DFT results

| compound | system | theory | remark | E_B(Hf 4f7/2) − E_B(substrate Hf 4f7/2) [eV] | initial-state contribution to the substrate-referenced hafnium 4f7/2 binding-energy shift [eV] | final-state contribution to the Hf 4f7/2 core-level shift relative to the substrate peak [eV] |
|---|---|---|---|---|---|---|
| hydroxylated (-111) surface of monoclinic HfO2 with 2.3 terminal and 2.3 bridging OH groups per nm² | surface Hf atom (bonded to 6 O, and to F of the adsorbate; 1.9 Å below the adsorbate-free surface's top heavy atom) beside intact adsorbed CHF3, adsorbed at a surface density of 0.76 × 10¹⁴ per cm² | r2SCAN ΔSCF on r2SCAN+rVV10 geometries | its lab check passed, but had no case like this; less sure for a transition metal in a compound | 0.24 | 0.15 | 0.09 |